DFT results

Calculations on CdSe₂Te₂Zn₃ (Cm) (+3.6% (001) biaxial strain) with HSE06 yield a minimum optical phonon frequency ω_min at the Γ point (imaginary modes negative) of 43.82 1/cm.

With r2SCAN, we obtain for AlHfIr₂Y (I4̄m2) a minimum optical phonon frequency ω_min at the Γ point (imaginary modes negative) of 88.40 1/cm.

With HSE06, we obtain for CdSb₂Sr₂ (Cmc2₁) (uniaxial [001] strain of +1%, laterally clamped) a minimum optical phonon frequency ω_min at the Γ point (imaginary modes negative) of 51.87 1/cm.

Calculations on NiAs-type IrSb with HSE06 yield a minimum optical phonon frequency ω_min at the Γ point (imaginary modes negative) of 54.40 1/cm.

With MACE-MPA-0 (machine-learned potential), we obtain for As₄MnRu (P2/m) a minimum optical phonon frequency ω_min at the Γ point (imaginary modes negative) of 101.0 1/cm.

Calculations on magnesium orthotitanate (Imma) with SevenNet-l3i5 (machine-learned potential) yield a minimum optical phonon frequency ω_min at the Γ point (imaginary modes negative) of 153.5 1/cm.

Calculations on Au3Zn (P4/mmm) with LDA yield a minimum optical phonon frequency ω_min at the Γ point (imaginary modes negative) of 64.74 1/cm.

Calculations on HfZr2Cu (P4/mmm) with HSE06 yield a minimum optical phonon frequency ω_min at the Γ point (imaginary modes negative) of 99.05 1/cm.

With PBEsol, we obtain for magnesium cyanamide (R3̄m) a minimum optical phonon frequency ω_min at the Γ point (imaginary modes negative) of 257.2 1/cm, a direction-averaged lattice contribution to the thermal conductivity at 300 K of 23.44 W/(m K), a lattice thermal conductivity perpendicular to the c axis at 300 K of 21.98 W/(m K) and a direction-averaged lattice contribution to the thermal conductivity at 300 K with every element isotopically pure of 24.16 W/(m K).

Calculations on Mo₃V₂ (R3̄m) with MACE-MPA-0 (machine-learned potential) yield a minimum optical phonon frequency ω_min at the Γ point (imaginary modes negative) of 199.1 1/cm.

Calculations on GaAl3N3Sb (Cm) with r2SCAN yield a minimum optical phonon frequency ω_min at the Γ point (imaginary modes negative) of 83.07 1/cm.

Calculations on GeHgIn₂Sr (I4mm) with PET-MAD-S 1.6 (machine-learned potential) yield a minimum optical phonon frequency ω_min at the Γ point (imaginary modes negative) of 32.35 1/cm.

Calculations on AcBrS (P4/nmm) with PBEsol yield a minimum optical phonon frequency ω_min at the Γ point (imaginary modes negative) of 62.49 1/cm, a mean clamped-ion dielectric constant of 5.027, a n∞ (orientational average) of 2.242 and a ne − no of -0.096.

Calculations on AsSbSe₂Te (Cm) with rVV10 yield a minimum optical phonon frequency ω_min at the Γ point (imaginary modes negative) of 21.06 1/cm.

With MACE-MPA-0 (machine-learned potential), we obtain for Ag₅Ba (F4̄3m) a minimum optical phonon frequency ω_min at the Γ point (imaginary modes negative) of 36.15 1/cm.

Calculations on MoNb₂Pt (P4/mmm) with MACE-MPA-0 (machine-learned potential) yield a minimum optical phonon frequency ω_min at the Γ point (imaginary modes negative) of 68.62 1/cm.

With PBEsol, we obtain for Hg₂MgSe₃ (Cmc2₁) a minimum optical phonon frequency ω_min at the Γ point (imaginary modes negative) of 22.37 1/cm, a direction-averaged lattice contribution to the thermal conductivity at 300 K of 0.710 W/(m K) and a direction-averaged lattice contribution to the thermal conductivity at 300 K with every element isotopically pure of 0.712 W/(m K).

With SevenNet-0 (machine-learned potential), we obtain for Nb2C (P-3m1) (+2.4% biaxial strain in the (10-10) plane) a minimum optical phonon frequency ω_min at the Γ point (imaginary modes negative) of 164.8 1/cm.

Calculations on AlC₂O₆Rb (R3̄) with r2SCAN yield a minimum optical phonon frequency ω_min at the Γ point (imaginary modes negative) of 90.41 1/cm, a mean clamped-ion dielectric constant of 2.468, a n∞ (orientational average) of 1.571 and a ne − no of -0.153.

Calculations on Ge3Si11 (R3m) (+1.6% uniaxial strain along [1-100]) with r2SCAN yield a minimum optical phonon frequency ω_min at the Γ point (imaginary modes negative) of 55.70 1/cm.

With r2SCAN, we obtain for CdMg₂S₆Zn₃ (P3m1) a minimum optical phonon frequency ω_min at the Γ point (imaginary modes negative) of 31.56 1/cm, a mean clamped-ion dielectric constant of 4.802, a n∞ (orientational average) of 2.191 and a ne − no of 0.002.

With r2SCAN+rVV10, we obtain for BaSrGe4As4 (P2/m) a minimum optical phonon frequency ω_min at the Γ point (imaginary modes negative) of 60.26 1/cm.

With rVV10, we obtain for Ge₃Se₃SnTe (Pm) (-0.8% (001) biaxial strain) a minimum optical phonon frequency ω_min at the Γ point (imaginary modes negative) of 26.26 1/cm.

With PET-MAD-S 1.6 (machine-learned potential), we obtain for Pb₄SSeTe₂ (R3̄m) a minimum optical phonon frequency ω_min at the Γ point (imaginary modes negative) of 31.93 1/cm.

Calculations on LiCa2PSe (P4/mmm) with PBEsol yield a minimum optical phonon frequency ω_min at the Γ point (imaginary modes negative) of -83.09 1/cm.

With vdW-DF2, we obtain for GaAlSe2 (P-6m2) (on the lattice of GaAlTe2) a minimum optical phonon frequency ω_min at the Γ point (imaginary modes negative) of 11.15 1/cm.

With PBEsol, we obtain for Cs₂PdSe₂ (Immm) (using the Cs₂PdS₂ cell parameters) a minimum optical phonon frequency ω_min at the Γ point (imaginary modes negative) of 38.02 1/cm, a mean clamped-ion dielectric constant of 7.050 and a n∞ (orientational average) of 2.655.

Calculations on Br₂Cl₂Cs₂Sn (I4/mmm) with r2SCAN (remark: doubtful) yield a minimum optical phonon frequency ω_min at the Γ point (imaginary modes negative) of -74.68 1/cm.

With r2SCAN, we obtain for Bi₂CdSi (I4̄2d) (uniaxial strain ε = +2% along [100]) a minimum optical phonon frequency ω_min at the Γ point (imaginary modes negative) of 16.72 1/cm.

Calculations on Cs₃FO₄ (I4/mmm) with PBEsol yield a minimum optical phonon frequency ω_min at the Γ point (imaginary modes negative) of 26.25 1/cm.

Calculations on CuHfInNi (F4̄3m) (ε_biax = -3% in the (001) plane, all other strains zero) with PET-OMat-S (machine-learned potential) yield a minimum optical phonon frequency ω_min at the Γ point (imaginary modes negative) of 147.2 1/cm.

Calculations on Ag₂BaS₄Si (I222) with PBEsol yield a minimum optical phonon frequency ω_min at the Γ point (imaginary modes negative) of 33.84 1/cm.